DFT results

compound & space group & method & remark & result \\
\hline
BaSr2Mg & P4/mmm & PBEsol & without LO-TO splitting & highest Γ-point phonon frequency 163 cm^-1 \\
trigonal Pb$_{3}$S$_{2}$Te & P$\bar{3}$m1 & TM & doubtful: it includes the strain energy of another functional's geometry & enthalpy of formation -0.5 eV per atom \\
orthorhombic AlBP$_{2}$ & Pmn2$_{1}$ & LAK & - & volume 16 Å3/atom \\
rhombohedral Ge$_{3}$Bi$_{2}$SeTe$_{5}$ & R3m & optB88-vdW & - & DOS within ~0.4 eV of E$_{F}$ 0.272 states/eV per atom \\
rhombohedral NaLaS$_{2}$ & R$\bar{3}$m & r2SCAN & - & ρ 3.671 g/cm3; mean nearest-neighbor separation 2.923 Å; a 4.225 Å; cell parameter along the c axis 19.85 Å; average distance from the S site to its 6 nearest neighbors 2.948 Å \\
monoclinic Li$_{2}$CaCd$_{2}$Te$_{4}$ & C2/m & PBEsol & - & theoretical band-gap energy 1.2 eV \\
trigonal RbFeO$_{6}$Cl & P312 & r2SCAN & - & max. atomic spin moment m$_{s}$ 1.685 μB \\
Ca2ZnWO6 & I4/m & PBEsol & doubtful: two programs disagree under PBEsol & static ε$_{r}$ 74 \\
LaYPdZn & Amm2 & MACE-MPA-0 (machine-learned potential) & - & enthalpy of formation -0.6 eV per atom \\
tetragonal La$_{2}$MgZnN & P4/mmm & v2-sregTM & - & DOS within ~0.4 eV of E$_{F}$ 0.677 states/eV per atom \\
cubic VZn$_{3}$ & Fm$\bar{3}$m & HSE06 & - & bulk modulus K 88 GPa \\
tetragonal SrLa$_{3}$Zn$_{2}$ & P4/mmm & WC & - & DOS within ~0.2 eV of E$_{F}$ 1.285 states/eV per atom \\